Calculated properties

HISS + one-dimensional multiphonon theory with HSE06 coupling run on diamond cubic Si [Fd-3m], B on Si's site next to interstitial Mn, net spin 5 μB at charge +1 and 4 μB at charge 0 (remark: from an extrapolated curve; other routes probably dominate; such values missed their lab check badly, and real capture can be far faster) finished: direct multiphonon capture cross-section at 300 K (electron capture at charge +1) = 5.6e-16 cm²
r2SCAN + one-dimensional multiphonon theory with HSE06 coupling run on MgO [Fm-3m], Pb on Mg's site, net spin 0 μB at charge +2 and 1 μB at charge +1 (remark: other routes probably dominate; such values missed their lab check badly, and real capture can be far faster) finished: direct multiphonon capture cross-section at 300 K (electron capture at charge +2) = 3.9e-18 cm², direct multiphonon capture cross-section at 300 K (hole capture at charge +1) = 1.9e-22 cm²
HISS + one-dimensional multiphonon theory with HSE06 coupling run on HfZrO4 [Pc], interstitial N, net spin 0 μB at charge +5 and 1 μB at charge +4, in a metastable form at charge +4 (remark: one charge is never the lowest (negative U); an unsure charge correction; the carrier changes its orbital on the way; one vibration describes it poorly; a lower structure may be missing; from an extrapolated curve; other routes probably dominate; near or past the s-wave limit, so it only shows fast capture; such values missed their lab check badly, and real capture can be far faster) finished: direct multiphonon capture cross-section at 300 K (electron capture at charge +5) = 2.4e-14 cm²
r2SCAN + one-dimensional multiphonon theory with HSE06 coupling run on wurtzite AlN, O interstitial, net spin 1 μB at charge -1 and 0 μB at charge -2, in a metastable form at charge -2 (remark: one charge is never the lowest (negative U); one vibration describes it poorly; other routes probably dominate; such values missed their lab check badly, and real capture can be far faster) finished: direct multiphonon capture cross-section at 300 K (hole capture at charge -2) = 2.4e-18 cm²